DFT results

With LDA, we obtain for ScSbGe2Se5 [P3m1] a compression modulus of 53 GPa.
Calculations on monoclinic TiTaSi4 [C2/m] with revPBE yield a calculated Eg of 0.00 eV.
With PBEsol, we obtain for the (11-20) facet of trigonal Si3CGe2 [P3m1] (5.4 Å thick) a γ_surf of 0.80 J/m2.
Calculations on PdPtSi2 [Pmc21] with LDA yield an atomic volume of 14.6 Å3/atom.
Calculations on tetragonal MoCrAl [I4mm] with PBE (remark: doubtful) yield a DOS near EF (about ±0.4 eV) of 0.785 states/eV per atom.
Calculations on the (11-20) facet of hexagonal Sc2V [P-6m2] (11.7 Å thick) with PBE yield a DOS near EF (about ±0.2 eV) of 1.054 states/eV per atom, a DOS spin polarization near EF of -28.11 % and a largest local magnetic moment (spin contribution) of 2.856 μ_B.
With PBEsol, we obtain for galena (PbS) [Fm-3m] a unit-cell parameter a of 5.902 Å, a mass per unit volume of 7.731 g/cc, a ⟨dNN⟩ of 2.951 Å and a smallest interatomic separation of 2.951 Å. Experimentally, it has a = 5.936 Å (galena) and a density of 7.6 g/cm³ (rock salt, 300 K).
With LDA, we obtain for trigonal ordered ZnS0.5Se0.5 [P3m1] (remark: doubtful: it includes the strain energy of another functional's geometry) a formation energy of -0.76 eV atom⁻¹.
With PBE, we obtain for a nanosheet of ordered Sn0.5Ge0.5STe0.25Se0.75 a formation energy of -0.22 eV atom⁻¹.
With MACE-MPA-0+D3(BJ) (machine-learned potential), we obtain for monoclinic ordered Cd0.25Hg0.25Zn0.5Se0.5S0.5 [Pm] a compression modulus of 59 GPa.
Calculations on a Ni-on-Co substitution in CsCl-type CoSi [Pm-3m] (1/16 substitution) with r2SCAN (remark: doubtful) yield a net magnetic moment of the simulation cell (spin only) of 12.57 μ_B.
Calculations on a Na-on-K substitution in cubic ordered KTa0.5Nb0.5O3 [Fm-3m] (1/8 substitution) with r2SCAN (remark: doubtful: the cell's symmetry or starting geometry may have kept it from a lower structure) yield an average distance from the impurity site to the 12 nearest atoms of 2.800 Å.